Calculated properties

DFT-PBEsol run on rutile-structured TiO2 with Ti-site co-substitution of 1 In and 1 Sb per 8-f.u. supercell, lowest arrangement found, stress-free, space group Cm, the ideal rutile cell's axes a ≤ b (remark: the same calculation in r2SCAN+rVV10 missed its lab check; the cell is polar, so this may be a frozen ferroelectric's response; undoped rutile TiO2 comes out much too soft) finished: soft-mode frequency (E ∥ a) = 77 cm-1, soft phonon frequency for polarization along b = 77 cm-1, soft-mode frequency along the c axis = 77 cm-1, Δε_soft/ε_ion along a = 0.14, relative weight of the soft mode in the phonon part of the permittivity (E ∥ b) = 0.14, ratio of the soft-mode dielectric strength to the ionic permittivity along c = 0.51
DFT (LDA) run on perovskite SrTiO3 with 1 Mg for Ti and 2 La for Sr in 4 formula units, lowest arrangement found, stress-free, space group P1, pseudocubic axes a ≤ b ≤ c (remark: the same calculation in r2SCAN+rVV10 missed its lab check; the cell is polar, so this may be a frozen ferroelectric's response; omits the quantum motion that keeps real SrTiO3 non-polar) finished: soft-mode frequency (E ∥ a) = 150 cm-1, soft phonon frequency for polarization along b = 139 cm-1, soft-mode frequency along the c axis = 112 cm-1, Δε_soft/ε_ion along a = 0.36, relative weight of the soft mode in the phonon part of the permittivity (E ∥ b) = 0.21, ratio of the soft-mode dielectric strength to the ionic permittivity along c = 0.32
DFT-PBEsol run on superlattice of alternating rutile TiO2 and SnO2 layers in the (100) orientation, 3 and 1 cation planes in turn, stress-free, space group P2, the ideal rutile cell's axes (remark: the same calculation in r2SCAN+rVV10 missed its lab check; functionals disagree on whether it's polar; the cell is polar, so this may be a frozen ferroelectric's response; undoped rutile TiO2 comes out much too soft) finished: soft-mode frequency (E ∥ a) = 208 cm-1, soft phonon frequency for polarization along b = 194 cm-1, soft-mode frequency along the c axis = 104 cm-1, Δε_soft/ε_ion along a = 0.46, relative weight of the soft mode in the phonon part of the permittivity (E ∥ b) = 0.78, ratio of the soft-mode dielectric strength to the ionic permittivity along c = 0.44
DFT-PBEsol run on a (100) superlattice of rutile TiO2 and SiO2, 2 and 1 cation planes in turn, stress-free, space group Pnnm, the ideal rutile cell's axes (remark: the same calculation in r2SCAN+rVV10 missed its lab check; undoped rutile TiO2 comes out much too soft) finished: soft-mode frequency (E ∥ a) = 155 cm-1, soft phonon frequency for polarization along b = 179 cm-1, soft-mode frequency along the c axis = 147 cm-1, Δε_soft/ε_ion along a = 0.22, relative weight of the soft mode in the phonon part of the permittivity (E ∥ b) = 0.17, ratio of the soft-mode dielectric strength to the ionic permittivity along c = 0.79
r²SCAN+rVV10 run on rutile-type TiO2, (110) film strained 50% of the way to the lattice of RuO2, space group Cmm2, the ideal rutile cell's axes a ≤ b (remark: this method missed its lab check; functionals disagree on how polar it is; the cell is polar, so this may be a frozen ferroelectric's response; r2SCAN+rVV10 missed a lab check of how strain shifts anatase's soft mode; undoped rutile TiO2 comes out much too soft) finished: soft-mode frequency (E ∥ a) = 92 cm-1, soft phonon frequency for polarization along b = 92 cm-1, soft-mode frequency along the c axis = 84 cm-1, Δε_soft/ε_ion along a = 0.66, relative weight of the soft mode in the phonon part of the permittivity (E ∥ b) = 0.66, ratio of the soft-mode dielectric strength to the ionic permittivity along c = 0.44
DFT (LDA) run on coherent, periodic multilayer of rock-salt-type MgO and BeO with layers parallel to (111), 3 and 1 cation planes in turn, stress-free, space group C2/m, pseudocubic axes a ≤ b ≤ c (remark: the same calculation in r2SCAN+rVV10 missed its lab check; the rock-salt cell is probably only metastable) finished: soft-mode frequency (E ∥ a) = 402 cm-1, soft phonon frequency for polarization along b = 357 cm-1, soft-mode frequency along the c axis = 357 cm-1, Δε_soft/ε_ion along a = 0.14, relative weight of the soft mode in the phonon part of the permittivity (E ∥ b) = 0.16, ratio of the soft-mode dielectric strength to the ionic permittivity along c = 0.16
DFT-PBEsol run on perovskite-phase BaSnO3, (111) film at -2% biaxial strain, space group C2/c, pseudocubic axes a ≤ b ≤ c (remark: the same calculation in r2SCAN+rVV10 missed its lab check; its symmetry isn't settled; r2SCAN+rVV10 missed a lab check of how strain shifts anatase's soft mode) finished: soft-mode frequency (E ∥ a) = 123 cm-1, soft phonon frequency for polarization along b = 123 cm-1, soft-mode frequency along the c axis = 141 cm-1, Δε_soft/ε_ion along a = 0.16, relative weight of the soft mode in the phonon part of the permittivity (E ∥ b) = 0.16, ratio of the soft-mode dielectric strength to the ionic permittivity along c = 0.19
DFT-PBEsol run on TiO2:Al,H (rutile, 1 Al_Ti + 1 H_i in 8 f.u.), lowest arrangement found, (110) film at 0% biaxial strain, space group P1, the ideal rutile cell's axes a ≤ b (remark: the same calculation in r2SCAN+rVV10 missed its lab check; the cell is polar, so this may be a frozen ferroelectric's response; r2SCAN+rVV10 missed a lab check of how strain shifts anatase's soft mode; undoped rutile TiO2 comes out much too soft) finished: soft-mode frequency (E ∥ a) = 74 cm-1, soft phonon frequency for polarization along b = 98 cm-1, soft-mode frequency along the c axis = 94 cm-1, Δε_soft/ε_ion along a = 0.11, relative weight of the soft mode in the phonon part of the permittivity (E ∥ b) = 0.31, ratio of the soft-mode dielectric strength to the ionic permittivity along c = 0.63
DFT (LDA) run on rutile TiO2 with 2 In for Ti and 2 Ta for Ti in 8 formula units, lowest arrangement found, stress-free, space group Ima2, the ideal rutile cell's axes a ≤ b (remark: the same calculation in r2SCAN+rVV10 missed its lab check; undoped rutile TiO2 comes out much too soft) finished: soft-mode frequency (E ∥ a) = 101 cm-1, soft phonon frequency for polarization along b = 101 cm-1, soft-mode frequency along the c axis = 56 cm-1, Δε_soft/ε_ion along a = 0.44, relative weight of the soft mode in the phonon part of the permittivity (E ∥ b) = 0.44, ratio of the soft-mode dielectric strength to the ionic permittivity along c = 0.11
DFT (LDA) run on Zr-substituted anatase TiO2 (1 Zr on Ti sites per 8 formula units), (101) film at +2% biaxial strain, space group P1, the ideal anatase cell's axes (remark: the same calculation in r2SCAN+rVV10 missed its lab check; the cell is polar, so this may be a frozen ferroelectric's response; r2SCAN+rVV10 missed a lab check of how strain shifts anatase's soft mode) finished: soft-mode frequency (E ∥ a) = 126 cm-1, soft phonon frequency for polarization along b = 69 cm-1, soft-mode frequency along the c axis = 291 cm-1, Δε_soft/ε_ion along a = 0.14, relative weight of the soft mode in the phonon part of the permittivity (E ∥ b) = 0.32, ratio of the soft-mode dielectric strength to the ionic permittivity along c = 0.28
r²SCAN+rVV10 run on perovskite-phase SrHfO3, (001) film at +1% biaxial strain, space group Pnma, pseudocubic axes a ≤ b (remark: this method missed its lab check; r2SCAN+rVV10 missed a lab check of how strain shifts anatase's soft mode) finished: soft-mode frequency (E ∥ a) = 126 cm-1, soft phonon frequency for polarization along b = 126 cm-1, soft-mode frequency along the c axis = 126 cm-1, Δε_soft/ε_ion along a = 0.18, relative weight of the soft mode in the phonon part of the permittivity (E ∥ b) = 0.18, ratio of the soft-mode dielectric strength to the ionic permittivity along c = 0.28
r²SCAN+rVV10 run on a (001) superlattice of rock-salt MgO and CaO, 2 and 2 cation planes in turn, stress-free, space group P4/nmm, pseudocubic axes a ≤ b (remark: this method missed its lab check) finished: soft-mode frequency (E ∥ a) = 112 cm-1, soft phonon frequency for polarization along b = 112 cm-1, soft-mode frequency along the c axis = 295 cm-1, Δε_soft/ε_ion along a = 0.92, relative weight of the soft mode in the phonon part of the permittivity (E ∥ b) = 0.92, ratio of the soft-mode dielectric strength to the ionic permittivity along c = 0.27
DFT-PBEsol run on rocksalt MgO with 4 Mg replaced by Ba in a supercell of 16 formula units, one quasi-random cell, stress-free, space group P1, pseudocubic axes a ≤ b ≤ c (remark: the same calculation in r2SCAN+rVV10 missed its lab check; the rock-salt cell is probably only metastable; the rock-salt cell is partly reconstructed) finished: soft-mode frequency (E ∥ a) = 63 cm-1, soft phonon frequency for polarization along b = 129 cm-1, soft-mode frequency along the c axis = 63 cm-1, Δε_soft/ε_ion along a = 0.24, relative weight of the soft mode in the phonon part of the permittivity (E ∥ b) = 0.15, ratio of the soft-mode dielectric strength to the ionic permittivity along c = 0.19
r²SCAN+rVV10 run on (Y, Al) co-substituted perovskite SrTiO3 (1 Y on Sr sites and 1 Al on Ti sites per 8 formula units), one quasi-random cell, stress-free, space group P1, pseudocubic axes a ≤ b ≤ c (remark: this method missed its lab check; the cell is polar, so this may be a frozen ferroelectric's response; omits the quantum motion that keeps real SrTiO3 non-polar) finished: soft-mode frequency (E ∥ a) = 69 cm-1, soft phonon frequency for polarization along b = 80 cm-1, soft-mode frequency along the c axis = 69 cm-1, Δε_soft/ε_ion along a = 0.26, relative weight of the soft mode in the phonon part of the permittivity (E ∥ b) = 0.13, ratio of the soft-mode dielectric strength to the ionic permittivity along c = 0.11
DFT-PBEsol run on oxygen-deficient Ba-doped rutile TiO2 (1 Ti-site Ba and 1 O vacancy in 16 f.u.), lowest arrangement found, stress-free, space group P1, the ideal rutile cell's axes a ≤ b (remark: the same calculation in r2SCAN+rVV10 missed its lab check; the rutile cell is partly reconstructed; the rutile cell can't hold a distortion that may lower it; the cell is polar, so this may be a frozen ferroelectric's response; undoped rutile TiO2 comes out much too soft) finished: soft-mode frequency (E ∥ a) = 220 cm-1, soft phonon frequency for polarization along b = 186 cm-1, soft-mode frequency along the c axis = 198 cm-1, Δε_soft/ε_ion along a = 0.10, relative weight of the soft mode in the phonon part of the permittivity (E ∥ b) = 0.10, ratio of the soft-mode dielectric strength to the ionic permittivity along c = 0.10
DFT-PBEsol run on RP-phase Sr3Ti2O7 co-doped with 1 La at the Sr site and 1 Sc at the Ti site per 2 f.u., lowest arrangement found, stress-free, space group P1, the ideal Ruddlesden-Popper cell's axes a ≤ b (remark: the same calculation in r2SCAN+rVV10 missed its lab check; the cell is polar, so this may be a frozen ferroelectric's response) finished: soft-mode frequency (E ∥ a) = 91 cm-1, soft phonon frequency for polarization along b = 118 cm-1, soft-mode frequency along the c axis = 191 cm-1, Δε_soft/ε_ion along a = 0.24, relative weight of the soft mode in the phonon part of the permittivity (E ∥ b) = 0.19, ratio of the soft-mode dielectric strength to the ionic permittivity along c = 0.17
r²SCAN+rVV10 run on 4-formula-unit SrTiO3 perovskite supercell with 1 Zr substituted for Ti, (110) film at -2% biaxial strain, space group P1, pseudocubic axes a ≤ b (remark: this method missed its lab check; for one orientation of the dopants; the cell is polar, so this may be a frozen ferroelectric's response; r2SCAN+rVV10 missed a lab check of how strain shifts anatase's soft mode; omits the quantum motion that keeps real SrTiO3 non-polar) finished: soft-mode frequency (E ∥ a) = 135 cm-1, soft phonon frequency for polarization along b = 135 cm-1, soft-mode frequency along the c axis = 69 cm-1, Δε_soft/ε_ion along a = 0.11, relative weight of the soft mode in the phonon part of the permittivity (E ∥ b) = 0.27, ratio of the soft-mode dielectric strength to the ionic permittivity along c = 0.88
DFT (LDA) run on anatase polymorph of TiO2 with 4 Mg and 8 Ta incorporated substitutionally at Ti sites for every 12 formula units, lowest arrangement found, stress-free, space group P-1, the ideal anatase cell's axes a ≤ b (remark: the same calculation in r2SCAN+rVV10 missed its lab check) finished: soft-mode frequency (E ∥ a) = 75 cm-1, soft phonon frequency for polarization along b = 131 cm-1, soft-mode frequency along the c axis = 346 cm-1, Δε_soft/ε_ion along a = 0.12, relative weight of the soft mode in the phonon part of the permittivity (E ∥ b) = 0.26, ratio of the soft-mode dielectric strength to the ionic permittivity along c = 0.24
r²SCAN+rVV10 run on RP-type layered perovskite Ba2TiO4, stress-free, space group Cmcm, the ideal Ruddlesden-Popper cell's axes a ≤ b (remark: this method missed its lab check; functionals give different space groups) finished: soft-mode frequency (E ∥ a) = 116 cm-1, soft phonon frequency for polarization along b = 116 cm-1, soft-mode frequency along the c axis = 190 cm-1, Δε_soft/ε_ion along a = 0.62, relative weight of the soft mode in the phonon part of the permittivity (E ∥ b) = 0.62, ratio of the soft-mode dielectric strength to the ionic permittivity along c = 0.49
r²SCAN+rVV10 run on anatase TiO2 with 1 Y for Ti and 1 F for O in 8 formula units, lowest arrangement found, stress-free, space group Cm, the ideal anatase cell's axes a ≤ b (remark: this method missed its lab check; functionals give different space groups; the cell is polar, so this may be a frozen ferroelectric's response) finished: soft-mode frequency (E ∥ a) = 138 cm-1, soft phonon frequency for polarization along b = 34 cm-1, soft-mode frequency along the c axis = 262 cm-1, Δε_soft/ε_ion along a = 0.14, relative weight of the soft mode in the phonon part of the permittivity (E ∥ b) = 0.46, ratio of the soft-mode dielectric strength to the ionic permittivity along c = 0.11
DFT (LDA) run on perovskite SrTiO3 with 1 Sc for Ti and 1 Nb for Ti in 8 formula units, lowest arrangement found, stress-free, space group Cm, pseudocubic axes a ≤ b ≤ c (remark: the same calculation in r2SCAN+rVV10 missed its lab check; functionals give different space groups; the cell is polar, so this may be a frozen ferroelectric's response; omits the quantum motion that keeps real SrTiO3 non-polar) finished: soft-mode frequency (E ∥ a) = 128 cm-1, soft phonon frequency for polarization along b = 24 cm-1, soft-mode frequency along the c axis = 24 cm-1, Δε_soft/ε_ion along a = 0.18, relative weight of the soft mode in the phonon part of the permittivity (E ∥ b) = 0.82, ratio of the soft-mode dielectric strength to the ionic permittivity along c = 0.82
DFT (LDA) run on perovskite KNbO3, (001) film at 0% biaxial strain, space group R3m, pseudocubic axes a ≤ b (remark: the same calculation in r2SCAN+rVV10 missed its lab check; the cell is polar, so this may be a frozen ferroelectric's response; r2SCAN+rVV10 missed a lab check of how strain shifts anatase's soft mode) finished: soft-mode frequency (E ∥ a) = 154 cm-1, soft phonon frequency for polarization along b = 154 cm-1, soft-mode frequency along the c axis = 155 cm-1, Δε_soft/ε_ion along a = 0.55, relative weight of the soft mode in the phonon part of the permittivity (E ∥ b) = 0.55, ratio of the soft-mode dielectric strength to the ionic permittivity along c = 0.71
DFT (LDA) run on rutile-type TiO2, (100) film clamped to the lattice of IrO2, space group Pnn2, the ideal rutile cell's axes (remark: the same calculation in r2SCAN+rVV10 missed its lab check; the cell is polar, so this may be a frozen ferroelectric's response; r2SCAN+rVV10 missed a lab check of how strain shifts anatase's soft mode; undoped rutile TiO2 comes out much too soft) finished: soft-mode frequency (E ∥ a) = 173 cm-1, soft phonon frequency for polarization along b = 176 cm-1, soft-mode frequency along the c axis = 256 cm-1, Δε_soft/ε_ion along a = 0.81, relative weight of the soft mode in the phonon part of the permittivity (E ∥ b) = 0.80, ratio of the soft-mode dielectric strength to the ionic permittivity along c = 0.94
DFT-PBEsol run on Y/Ta-substituted SrTiO3 in the perovskite structure (1 Ti-site Y and 1 Ti-site Ta per 8 f.u.), lowest arrangement found, stress-free, space group P1, pseudocubic axes a ≤ b ≤ c (remark: the same calculation in r2SCAN+rVV10 missed its lab check; the cell is polar, so this may be a frozen ferroelectric's response; omits the quantum motion that keeps real SrTiO3 non-polar) finished: soft-mode frequency (E ∥ a) = 192 cm-1, soft phonon frequency for polarization along b = 206 cm-1, soft-mode frequency along the c axis = 146 cm-1, Δε_soft/ε_ion along a = 0.15, relative weight of the soft mode in the phonon part of the permittivity (E ∥ b) = 0.11, ratio of the soft-mode dielectric strength to the ionic permittivity along c = 0.12